DFT results

Within r2SCAN+rVV10, Mo(CO)6 adsorbed on a full inhibitor layer of (dimethylamino)dimethyl(octyl)silane (bound by SiMe2(nOct)(NMe2) → SiC12H28N* + ½ H2; 1.1 per nm²), less one molecule per cell, on bare TiN(100) (1.78 nm² cell) (remark: not checked against measurements; its electronic state is in doubt) is found to have a molecular adsorption energy (negative if bound) of -1.83 eV.
Within HSE06-D3(BJ)//r2SCAN+rVV10, MoO2Cl2 adsorbed on a full inhibitor layer of (dimethylamino)trimethylsilane (bound by SiMe3(NMe2) + F* → C2H6N* + SiC3H9F; 2.5 per nm²) on amorphous HfO2 with 6.7 F per nm² (1.19 nm² cell) (remark: not checked against measurements; includes a rearrangement of the surface; one patch of a glass that a learned potential made; the slab has a lower form) is found to have a molecular adsorption energy (negative if bound) of -1.38 eV.